amorphous Ga-Zn oxide (Ga:Zn = 5:1), Ga atom (bonded to 4 O; 2.94 Å from the defect) at interstitial H (charge -1; as H on metal; nearest metals Ga at 1.5 Å, Zn at 2.1 Å, Ga at 2.5 Å, Ga at 2.8 Å and Ga at 2.9 Å)
functional: r²SCAN
remark: not checked against measurements; a learned potential made the glass; usually not the lowest form at this charge; without the cell's charged background, about 0.2 eV higher per unit of positive charge; with the core hole its sign may differ
Ga 1s binding energy shift in the initial-state approximation, relative to the Ga mean in the pristine film: -0.21 eV
initial-state gallium 1s core-electron binding energy minus that of the same atom without the defect: 0.11 eV

amorphous In-Ga-Zn oxide (In:Ga:Zn = 1:4:1), Ga atom (bonded to 5 O; 3.63 Å from the defect) at an O vacancy holding one H (charge -1; as H on metal; the missing O was bonded to 1 In and 2 Ga; nearest metals In at 1.8 Å, Ga at 1.8 Å, Ga at 2.4 Å, Ga at 3.2 Å and Ga at 3.3 Å)
functional: r²SCAN
remark: not checked against measurements; a learned potential made the glass; metals trap two of the electrons, and in HSE06 such forms are almost never as stable as charge +1; without the cell's charged background, about 0.2 eV higher per unit of positive charge; with the core hole its sign may differ
Ga 1s binding energy shift in the initial-state approximation, relative to the Ga mean in the pristine film: -0.33 eV
initial-state gallium 1s core-electron binding energy minus that of the same atom without the defect: -0.01 eV

amorphous Ga-Zn oxide (Ga:Zn = 2:1), Ga atom (bonded to 4 O; 3.66 Å from the defect) at an O vacancy with two H 3.4 and 5.8 Å away (charge +2; as one H on metal and a hydroxyl; the missing O was bonded to 2 Ga and 1 Zn; the metals nearest to the vacant site are Ga at 1.7 Å, Ga at 2.0 Å, Zn at 2.2 Å, Ga at 3.3 Å and Zn at 3.4 Å)
functional: r²SCAN
remark: not checked against measurements; a learned potential made the glass; includes a lasting rearrangement of the glass; without the cell's charged background, about 0.2 eV higher per unit of positive charge; with the core hole its sign may differ
Ga 1s binding energy shift in the initial-state approximation, relative to the Ga mean in the pristine film: -0.08 eV
initial-state gallium 1s core-electron binding energy minus that of the same atom without the defect: -0.02 eV

a-In-Ga-O (cation ratio In:Ga = 1:5), Ga atom (bonded to 4 O and 1 H; to 4 O without the defect; 1.81 Å from the defect) at an O vacancy holding two H (charge +2; as one H on metal and a hydroxyl; the missing O was bonded to 1 In and 2 Ga; nearest metals Ga at 1.8 Å, Ga at 1.9 Å, In at 2.3 Å, Ga at 3.1 Å and Ga at 3.3 Å)
functional: r²SCAN
remark: not checked against measurements; a learned potential made the glass; without the cell's charged background, about 0.2 eV higher per unit of positive charge; with the core hole its sign may differ
Ga 1s binding energy shift in the initial-state approximation, relative to the Ga mean in the pristine film: 0.42 eV
initial-state gallium 1s core-electron binding energy minus that of the same atom without the defect: 0.65 eV